monoclinic P21/c phase of HfO2 with 3.12 cat.% Mg, a compensating O-vacancy site fraction of 1.56% and an uncompensated one of 1.56%, no applied stress, one SQS realization with cell contents Hf31MgO62 / r2SCAN+rVV10 / effective coordination number around Mg 5.8 / average first-shell bond length of Mg 2.117 Å / effective coordination number around Hf 6.5 / average first-shell bond length of Hf 2.121 Å / effective coordination number around O 3.4 / average first-shell bond length of O 2.122 Å
Mg-doped polar orthorhombic Hf0.5Zr0.5O2 (Pca2₁) with Mg on 6.25% of cation sites and charge-compensating vacancies on 3.12% of O sites, in-plane lattice fixed to the polar phase's (111) plane at -2% biaxial strain, most stable orientation of this phase, one Hf15Zr15Mg2O62 special quasirandom structure / r2SCAN+rVV10 / effective coordination number around Mg 5.4 / average first-shell bond length of Mg 2.075 Å / effective coordination number around Hf 6.6 / average first-shell bond length of Hf 2.111 Å / effective coordination number around Zr 6.6 / average first-shell bond length of Zr 2.129 Å